Calculated properties

With r2SCAN, we obtain for the barium phosphide Ba5P4 in Cmce a compression modulus of 37 GPa. Calculations on Sr2TeCl2 in P-3m1 with r2SCAN yield a compression modulus of 36 GPa. Calculations on GaAlSb2 in I-42d with r2SCAN+rVV10 yield a compression modulus of 57 GPa. With r2SCAN, we obtain for the dysprosium aluminum sulfide Dy2AlS in Cmcm a compression modulus of 80 GPa.